Calculated properties

amorphous In-Ga-O with In:Ga = 1:2, Ga atom (bonded to 4 O at 1.80 to 1.89 Å), defect-free, melt-quenched sample 5; r2SCAN with semicore states (remark: such values missed their lab check; a learned potential made the glass); ⁷¹Ga quadrupole coupling C_Q (eQV_zz/h): -19.4 MHz
amorphous mixed oxide of indium, gallium and zinc in the atomic proportions 2:3:1, Ga atom (bonded to 4 O; 3.00 Å from the defect) at an O vacancy holding one H (charge +1; as H on metal; the missing O was bonded to 1 In, 2 Ga and 1 Zn; nearest metals Ga at 1.8 Å, Zn at 2.2 Å, In at 2.4 Å, Ga at 3.1 Å and Zn at 3.5 Å); r²SCAN (remark: such values missed their lab check; a learned potential made the glass; includes a lasting rearrangement of the glass; the sign means little, as η is near 1); ⁷¹Ga quadrupole coupling C_Q (eQV_zz/h): -21.4 MHz; quadrupolar asymmetry: 0.96
amorphous In-Ga-O with In:Ga = 1:1, Ga atom (bonded to 5 O at 1.82 to 2.09 Å), defect-free, melt-quenched sample 8; LAK on r2SCAN geometries (remark: such values missed their lab check; a learned potential made the glass); ⁷¹Ga quadrupole coupling C_Q (eQV_zz/h): -14.3 MHz
amorphous In-Ga-Zn oxide (In:Ga:Zn = 1:4:1), Ga atom (bonded to 5 O at 1.86 to 2.12 Å), defect-free, quenched sample 5; LAK on r2SCAN geometries (remark: such values missed their lab check; a learned potential made the glass); ⁷¹Ga quadrupole coupling C_Q (eQV_zz/h): -29.0 MHz
amorphous In-Ga-O with In:Ga = 1:5, Ga atom (bonded to 5 O at 1.86 to 2.05 Å), defect-free, melt-quenched sample 3; r2SCAN with semicore states (remark: such values missed their lab check; a learned potential made the glass); ⁷¹Ga quadrupole coupling C_Q (eQV_zz/h): -16.4 MHz
amorphous In-Ga oxide (In:Ga = 2:1), Ga atom (bonded to 5 O; 2.37 Å from the defect) at an O vacancy holding two H (charge +2; as one H on metal and a hydroxyl; the missing O was bonded to 1 In and 2 Ga; nearest metals Ga at 1.8 Å, Ga at 2.0 Å, In at 2.6 Å, In at 3.3 Å and In at 3.3 Å); HSE06 on r2SCAN geometries (remark: such values missed their lab check; a learned potential made the glass; includes a lasting rearrangement of the glass); ⁷¹Ga quadrupole coupling C_Q (eQV_zz/h): -21.3 MHz
amorphous In-Ga-Zn oxide (In:Ga:Zn = 3:1:1), Ga atom (bonded to 4 O at 1.82 to 1.93 Å), defect-free, quenched sample 7; r2SCAN with semicore states (remark: such values missed their lab check; a learned potential made the glass); ⁷¹Ga quadrupole coupling C_Q (eQV_zz/h): -17.3 MHz
amorphous mixed oxide of indium, gallium and zinc in the atomic proportions 1:1:4, Ga atom (bonded to 4 O; 3.28 Å from the defect) at an O vacancy holding two H (charge +2; as one H on metal and a hydroxyl; the missing O was bonded to 1 In, 1 Ga and 2 Zn; nearest metals Ga at 1.9 Å, Zn at 2.0 Å, In at 2.6 Å, Ga at 3.3 Å and Zn at 3.5 Å); HSE06 on r2SCAN geometries (remark: such values missed their lab check; a learned potential made the glass; the structure isn't a minimum in HSE06); ⁷¹Ga quadrupole coupling C_Q (eQV_zz/h): -10.4 MHz
amorphous Ga-Zn-O with Ga:Zn = 1:1, Ga atom (neighbours O at 1.84, 1.84 and 1.86 Å; H at 1.61 Å; nearest metal Zn at 2.85 Å; 1.52 Å from the defect) at an O vacancy holding one H (charge +1; as H on metal; the missing O was bonded to 2 Ga and 1 Zn; nearest metals Ga at 1.5 Å, Ga at 2.1 Å, Zn at 2.3 Å, Ga at 3.3 Å and Ga at 3.4 Å); HSE06 on r2SCAN geometries (remark: such values missed their lab check; a learned potential made the glass); ⁷¹Ga quadrupole coupling C_Q (eQV_zz/h): -12.0 MHz; quadrupolar asymmetry: 0.61
amorphous In-Ga-Zn oxide (In:Ga:Zn = 1:3:6), Ga atom (with a share of the trapped electrons; neighbours O at 1.88, 1.90 and 1.90 Å; nearest metal Ga at 2.39 Å; 1.27 Å from the defect) at an O vacancy with one H 3.7 Å away (charge -1; as H on metal; the missing O was bonded to 1 Ga and 3 Zn; the metals nearest to the vacant site are Ga at 1.3 Å, Ga at 1.7 Å, Zn at 2.3 Å, Zn at 3.3 Å and Zn at 3.4 Å); r²SCAN (remark: such values missed their lab check; a learned potential made the glass; metals trap two of the electrons, and in HSE06 such forms are almost never as stable as charge +1); ⁷¹Ga quadrupole coupling C_Q (eQV_zz/h): -19.6 MHz; quadrupolar asymmetry: 0.52
amorphous Ga-Zn-O with Ga:Zn = 2:1, Ga atom (bonded to 4 O; 3.37 Å from the defect) at interstitial H (charge -1; as H on metal; nearest metals Zn at 1.7 Å, Ga at 1.7 Å, Ga at 2.8 Å, Ga at 3.0 Å and Ga at 3.4 Å); HSE06 on r2SCAN geometries (remark: such values missed their lab check; a learned potential made the glass; usually not the lowest form at this charge); ⁷¹Ga quadrupole coupling C_Q (eQV_zz/h): 7.6 MHz
amorphous Ga-Zn-O with Ga:Zn = 5:1, Ga atom (bonded to 5 O; 3.08 Å from the defect) at interstitial H (charge -1; as H on metal; nearest metals Ga at 1.6 Å, Ga at 2.6 Å, Ga at 2.7 Å, Ga at 2.8 Å and Zn at 2.9 Å); LAK on r2SCAN geometries (remark: such values missed their lab check; a learned potential made the glass; usually not the lowest form at this charge; the sign means little, as η is near 1); ⁷¹Ga quadrupole coupling C_Q (eQV_zz/h): -16.1 MHz